| Crystal | Space group | System | Functional | Remark | Result |
|---|---|---|---|---|---|
| cubic CoNi3Si8 | Pm-3m, No. 221 | point defect Si_i^0, periodic cell with 24 atoms | DFT-PBE | - | electronic DOS in a window of about ±0.4 eV centered on the Fermi energy 0.297 states/eV per atom |
| epsilon-Ag3Sn | Pmmn, No. 59 | point defect Sb_Sn, dopant: Sb, 12.5% | DFT-PBEsol | - | electronic DOS in a window of about ±0.4 eV centered on the Fermi energy 0.273 states/eV per atom |
| rhombohedral Ca2Pd3Ge | R-3m, No. 166 | point defect Pd_Ge^0, periodic cell with 24 atoms | DFT-PBEsol | - | electronic DOS in a window of about ±0.4 eV centered on the Fermi energy 0.364 states/eV per atom |
| hexagonal Os | P63/mmc, No. 194 | point defect H_i^0, periodic cell with 36 atoms | DFT-PBE | - | electronic DOS in a window of about ±0.4 eV centered on the Fermi energy 0.583 states/eV per atom |
| cubic VNiSi | F-43m, No. 216 | point defect Va_Ni^0, periodic cell with 24 atoms | DFT-PBE | doubtful | electronic DOS in a window of about ±0.4 eV centered on the Fermi energy 0.661 states/eV per atom |
| TiTaAl2 | P2/m | Sn substituting for Al (next to 6 Al, 2 Ta and 4 Ti), 1 in 18 | DFT (r2SCAN) | - | electronic DOS in a window of about ±0.4 eV centered on the Fermi energy 0.790 states/eV per atom |
| δ-TiN | - | point defect N_i^0, periodic cell with 32 atoms | AM05 | - | electronic DOS in a window of about ±0.4 eV centered on the Fermi energy 0.386 states/eV per atom |
| triclinic Zn2Al3 | P-1, No. 2 | - | DFT (LDA) | - | electronic DOS in a window of about ±0.4 eV centered on the Fermi energy 0.348 states/eV per atom |
| tetragonal Cu3Mg2CdP4 | P-42m, No. 111 | - | DFT (LDA) | - | electronic DOS in a window of about ±0.4 eV centered on the Fermi energy 0.441 states/eV per atom |
| Hf2SSe2Te | P3m1 | I substituting for Se (site 2 of 2), 25% I | DFT (LDA) | - | electronic DOS in a window of about ±0.4 eV centered on the Fermi energy 0.270 states/eV per atom |
| orthorhombic SnSi3C2Ge2 | Pmm2, No. 25 | - | DFT-PBEsol | - | electronic DOS in a window of about ±0.4 eV centered on the Fermi energy 0.249 states/eV per atom |
| Al3S4 | I41/amd | Pb substituting for Al (6-fold site), 1 in 12 | DFT-PBEsol | - | electronic DOS in a window of about ±0.4 eV centered on the Fermi energy 0.213 states/eV per atom |
| orthorhombic Cs3VCr2F12 | Amm2, No. 38 | - | DFT-PBE | - | electronic DOS in a window of about ±0.4 eV centered on the Fermi energy 0.219 states/eV per atom; spin polarization ratio near the Fermi energy 100 %; maximum local spin moment 2.765 Bohr magnetons |
| hexagonal Ag3Cu2In | P-6m2, No. 187 | point defect Au_Ag (next to 12 Ag), 1 out of 12 | DFT (r2SCAN) | - | electronic DOS in a window of about ±0.4 eV centered on the Fermi energy 0.273 states/eV per atom |
| monoclinic TaMo3S5Se3 | Pm, No. 6 | point defect Cl_S (site 3 of 5), dopant: Cl, 20% | DFT-PBE | doubtful: the average over energy may be far from the value at the Fermi level itself, and can even change the other way | electronic DOS in a window of about ±0.4 eV centered on the Fermi energy 0.025 states/eV per atom |
| rhombohedral Hf2Ti3CN4 | R-3m, No. 166 | point defect Hf_Ti^0 (site 1 of 2), periodic cell with 40 atoms | optB88-vdW | - | electronic DOS in a window of about ±0.4 eV centered on the Fermi energy 0.356 states/eV per atom |
| orthorhombic TiNb2MoSi8 | C222, No. 21 | point defect Bi_Si (next to 1 Mo, 2 Nb, 9 Si and 2 Ti), dopant: Bi, 12.5% | DFT (r2SCAN) | - | electronic DOS in a window of about ±0.4 eV centered on the Fermi energy 0.347 states/eV per atom |
| CuZnS2 | P3m1 | P substituting for S (next to 1 Cu and 3 Zn), under +2% of biaxial strain in the (0001) plane, 25% P | DFT (r2SCAN) | - | electronic DOS in a window of about ±0.4 eV centered on the Fermi energy 0.657 states/eV per atom |
| trigonal SnPtSSe3 | P3m1, No. 156 | point defect Cu_i^0, periodic cell with 24 atoms | SCAN | - | electronic DOS in a window of about ±0.4 eV centered on the Fermi energy 0.200 states/eV per atom |
| AlCu | P-6m2 | Ge substituting for Al, 1 in 18 | DFT-PBE | - | electronic DOS in a window of about ±0.4 eV centered on the Fermi energy 0.258 states/eV per atom |
| cubic Co3NiSi8 | Pm-3m, No. 221 | point defect In_Si, 1 out of 16 | DFT (r2SCAN) | - | electronic DOS in a window of about ±0.4 eV centered on the Fermi energy 0.292 states/eV per atom |
| cubic KRbWCl6 | F-43m, No. 216 | vanadium-for-W substitution, 1 out of 4 | DFT-PBEsol | - | electronic DOS in a window of about ±0.4 eV centered on the Fermi energy 0.721 states/eV per atom; spin polarization ratio near the Fermi energy 13.44 %; total magnetic moment per cell 1.902 Bohr magnetons; maximum local spin moment 1.785 Bohr magnetons |
| InMnH3 | R3m | Fe substituting for Mn, 25% Fe | DFT (LDA) | - | electronic DOS in a window of about ±0.4 eV centered on the Fermi energy 0.421 states/eV per atom; spin polarization ratio near the Fermi energy -23.02 %; total magnetic moment per cell 2.17 Bohr magnetons; maximum local spin moment 0.748 Bohr magnetons |
| rhombohedral PtAuSn4 | R-3m, No. 166 | point defect Ga_Sn (10-fold site), 1 out of 16 | DFT-PBE | doubtful | electronic DOS in a window of about ±0.4 eV centered on the Fermi energy 0.455 states/eV per atom |
| hexagonal InBi | P63/mmc, No. 194 | (11-20) surface plane, d_slab = 8.7 Å | DFT (LDA) | - | electronic DOS in a window of about ±0.4 eV centered on the Fermi energy 0.725 states/eV per atom |
| CaNiH3 | Pm-3m | Pb substituting for Ca, 1 in 8 | DFT-PBEsol | - | electronic DOS in a window of about ±0.4 eV centered on the Fermi energy 0.177 states/eV per atom |
| rhombohedral ZrTiN2 | R-3m, No. 166 | point defect B_N (next to 3 Ti and 3 Zr), 1 out of 16 | PBEsol+U | - | electronic DOS in a window of about ±0.4 eV centered on the Fermi energy 0.359 states/eV per atom |
| tetragonal RuRhAl2 | P4/mmm, No. 123 | point defect V_Ru^0, periodic cell with 32 atoms | DFT-PBEsol | doubtful | electronic DOS in a window of about ±0.4 eV centered on the Fermi energy 0.363 states/eV per atom |
| orthorhombic Nb2WMoSe8 | Pmm2, No. 25 | point defect V_Se^0 (next to 2 Mo and 1 Nb), periodic cell with 24 atoms | optB88-vdW | doubtful: the cells may differ in a second way, such as a distortion that only some of them made, so their differences needn't come from the stated change | electronic DOS in a window of about ±0.4 eV centered on the Fermi energy 0.436 states/eV per atom |
| MoCr3B4 | Amm2 | - | DFT-PBE | - | electronic DOS in a window of about ±0.4 eV centered on the Fermi energy 0.626 states/eV per atom |
| orthorhombic Ti2CN | Pmmn, No. 59 | point defect Pb_Ti (next to 2 C and 4 N), dopant: Pb, 12.5% | DFT-PBE | - | electronic DOS in a window of about ±0.4 eV centered on the Fermi energy 0.359 states/eV per atom |
| tetragonal KCu4S3 | P4/mmm, No. 123 | point defect H_i^0, periodic cell with 32 atoms | DFT-PBEsol | - | electronic DOS in a window of about ±0.4 eV centered on the Fermi energy 0.400 states/eV per atom |